Computed values

TiMnO₄ (I4₁md) by r²SCAN+U (remark: not an altermagnet) => spin polarisation of a current along its best direction 0.00 %, largest altermagnetic splitting 0.00 eV, mean altermagnetic splitting 0.000 eV
NiHg₂CuO₄ (P2/c) by DFT-r2SCAN => spin polarisation of a current along its best direction 0.00 %, largest altermagnetic splitting 0.00 eV, mean altermagnetic splitting 0.000 eV, lead of the best altermagnetic order over the best other -5.8 meV per magnetic atom
Ga₈Co₄Y (I4/mmm) by DFT-r2SCAN (remark: not an altermagnet, but too close in energy to one to be ranked) => spin polarisation of a current along its best direction 0.00 %, largest altermagnetic splitting 0.00 eV, mean altermagnetic splitting 0.000 eV
CuSiO₃ (Pmma) by r²SCAN+U+rVV10 (remark: not an altermagnet, but too close in energy to one to be ranked) => spin polarisation of a current along its best direction 0.00 %, largest altermagnetic splitting 0.00 eV, mean altermagnetic splitting 0.000 eV
MoV₂O₆ (P2₁/c) by r²SCAN+U (remark: not an altermagnet) => spin polarisation of a current along its best direction 0.00 %, largest altermagnetic splitting 0.00 eV, mean altermagnetic splitting 0.000 eV
Li4SrLa15Co4O32 (C2) by r²SCAN+U (remark: not an altermagnet) => spin polarisation of a current along its best direction 0.00 %, largest altermagnetic splitting 0.00 eV, mean altermagnetic splitting 0.000 eV
NiF3 (C2/c) by r²SCAN+U (remark: not an altermagnet) => spin polarisation of a current along its best direction 0.00 %, largest altermagnetic splitting 0.00 eV, mean altermagnetic splitting 0.000 eV
Ti3O5 (Cc) by r²SCAN+U (remark: not an altermagnet) => spin polarisation of a current along its best direction 0.00 %, largest altermagnetic splitting 0.00 eV, mean altermagnetic splitting 0.000 eV
BiRuO4 (P21) by DFT-r2SCAN (remark: not an altermagnet) => spin polarisation of a current along its best direction 0.00 %, largest altermagnetic splitting 0.00 eV, mean altermagnetic splitting 0.000 eV
Li4Cr3Nb2V3O16 (Cm) by r²SCAN+U (remark: not an altermagnet) => spin polarisation of a current along its best direction 0.00 %, largest altermagnetic splitting 0.00 eV, mean altermagnetic splitting 0.000 eV
NiLiO₂ (C2/m) by r²SCAN+U (remark: not an altermagnet) => spin polarisation of a current along its best direction 0.00 %, largest altermagnetic splitting 0.00 eV, mean altermagnetic splitting 0.000 eV
MnCuBO₃ (P1) by r²SCAN+U (remark: not an altermagnet) => spin polarisation of a current along its best direction 0.00 %, largest altermagnetic splitting 0.00 eV, mean altermagnetic splitting 0.000 eV
ZnMn₂Sb₂ (Amm2) by DFT-r2SCAN (remark: not an altermagnet) => spin polarisation of a current along its best direction 0.00 %, largest altermagnetic splitting 0.00 eV, mean altermagnetic splitting 0.000 eV
Mn₄SiO₁₀ (P4₂/mnm) by r²SCAN+U (remark: not an altermagnet) => spin polarisation of a current along its best direction 0.00 %, largest altermagnetic splitting 0.00 eV, mean altermagnetic splitting 0.000 eV
Ni₂CdO₄ (I4₁/amd) by r²SCAN+U (remark: not an altermagnet) => spin polarisation of a current along its best direction 0.00 %, largest altermagnetic splitting 0.00 eV, mean altermagnetic splitting 0.000 eV
Al₂CoMn (P4₂/mmc) by DFT-r2SCAN (remark: not an altermagnet) => spin polarisation of a current along its best direction 0.00 %, largest altermagnetic splitting 0.00 eV, mean altermagnetic splitting 0.000 eV
MoMnO₄ (I4₁md) by r²SCAN+U => spin polarisation of a current along its best direction 0.00 %, largest altermagnetic splitting 0.00 eV, mean altermagnetic splitting 0.000 eV, lead of the best altermagnetic order over the best other -99.1 meV per magnetic atom
Cu11V6O26 (P-1) by r²SCAN+U (remark: not an altermagnet) => spin polarisation of a current along its best direction 0.00 %, largest altermagnetic splitting 0.00 eV, mean altermagnetic splitting 0.000 eV
RuBaO₄ (P2₁/c) by DFT-r2SCAN (remark: not an altermagnet) => spin polarisation of a current along its best direction 0.00 %, largest altermagnetic splitting 0.00 eV, mean altermagnetic splitting 0.000 eV
Cu₂GeO₄ (I4₁/a) by r²SCAN+U (remark: not an altermagnet) => spin polarisation of a current along its best direction 0.00 %, largest altermagnetic splitting 0.00 eV, mean altermagnetic splitting 0.000 eV
CoLi₅O₄ (Aea2) by r²SCAN+U (remark: not an altermagnet) => spin polarisation of a current along its best direction 0.00 %, largest altermagnetic splitting 0.00 eV, mean altermagnetic splitting 0.000 eV
Fe₄AgF₁₄ (P1̄) by r²SCAN+U (remark: not an altermagnet) => spin polarisation of a current along its best direction 0.00 %, largest altermagnetic splitting 0.00 eV, mean altermagnetic splitting 0.000 eV
Fe₂SiO₄ (I4̄2d) by DFT-r2SCAN (remark: not an altermagnet) => spin polarisation of a current along its best direction 0.00 %, largest altermagnetic splitting 0.00 eV, mean altermagnetic splitting 0.000 eV
TcNd₆O₁₂ (R3̄) by DFT-r2SCAN (remark: not an altermagnet) => spin polarisation of a current along its best direction 0.00 %, largest altermagnetic splitting 0.00 eV, mean altermagnetic splitting 0.000 eV
Rb2CrCl5·H2O (Pnma) by r²SCAN+U (remark: not an altermagnet, but too close in energy to one to be ranked) => spin polarisation of a current along its best direction 0.00 %, largest altermagnetic splitting 0.00 eV, mean altermagnetic splitting 0.000 eV
MnSe (P4/nmm) by DFT-r2SCAN (remark: not an altermagnet) => spin polarisation of a current along its best direction 0.00 %, largest altermagnetic splitting 0.00 eV, mean altermagnetic splitting 0.000 eV
PdCu₄Nd₂O₈ (P4/mmm) by DFT-r2SCAN => spin polarisation of a current along its best direction 1 %, largest altermagnetic splitting 0.78 eV, mean altermagnetic splitting 0.064 eV, lead of the best altermagnetic order over the best other 28.7 meV per magnetic atom
SnMnO₄ (I4₁md) by r²SCAN+U => spin polarisation of a current along its best direction 0.00 %, largest altermagnetic splitting 0.00 eV, mean altermagnetic splitting 0.000 eV, lead of the best altermagnetic order over the best other -2.9 meV per magnetic atom
RuCoO₄ (I4₁md) by r²SCAN+U (remark: not an altermagnet) => spin polarisation of a current along its best direction 0.00 %, largest altermagnetic splitting 0.00 eV, mean altermagnetic splitting 0.000 eV
NiMnY₂ (Pmc2₁) by DFT-r2SCAN (remark: not an altermagnet) => spin polarisation of a current along its best direction 0.00 %, largest altermagnetic splitting 0.00 eV, mean altermagnetic splitting 0.000 eV
MoCrSc₂N₄ (P1) by DFT-r2SCAN (remark: not an altermagnet) => spin polarisation of a current along its best direction 0.00 %, largest altermagnetic splitting 0.00 eV, mean altermagnetic splitting 0.000 eV
PtCu₂O₄ (C2/m) by r²SCAN+U (remark: not an altermagnet, but too close in energy to one to be ranked) => spin polarisation of a current along its best direction 0.00 %, largest altermagnetic splitting 0.00 eV, mean altermagnetic splitting 0.000 eV